With PBE, we obtain for TiIrO4 (space group I-4m2) (+2% uniaxial strain along [110]) a lattice parameter a of 3.877 Å, a cell length c of 9.809 Å, a D$_{calc}$ of 6.854 g/cm3, an average nearest-neighbor distance of 1.984 Å, a minimum first-shell coordination distance d$_{min}$ of Ir of 1.987 Å and a largest Ir–ligand distance in the first coordination shell of 2.048 Å.

With r2SCAN, we obtain for Re$_2$HgGa (space group P4/mmm) a D$_{calc}$ of 16.59 g/cm3, an average nearest-neighbor distance of 2.664 Å, a lattice parameter a of 3.107 Å, a cell length c of 6.664 Å and a ⟨d$_{NN}$⟩ (Hg site, 14-fold coordination) of 3.071 Å.